Computed values

According to r²SCAN, cubic TiNbRu$_2$(110) surface [Fm$\bar{3}$m] (6.6 Å film) has an average nearest-neighbour interatomic distance of 2.634 Å, a film thickness measured between the outermost atomic centers of 4.525 Å and a shortest interatomic distance of 2.562 Å.
According to PET-OMat-S (machine-learned potential), tetragonal Cs$_2$InBiBrCl$_5$ [I4mm] has a mean atomic volume of 39 Å³/atom.
According to PBEsol, orthorhombic Ta$_3$CN$_2$(010) surface [Amm2] (18.5 Å film) has a DOS near E$_F$ (about ±0.2 eV) of 0.348 states/eV per atom.
At the PBEsol level, hexagonal cadmium(II) telluride(10$\bar{1}$0) surface [P6$_3$mc] (7.9 Å film) shows an ionisation energy of 5.3 eV. Measurements on CdTe (F-43m) find an ionisation energy of 5.8 eV.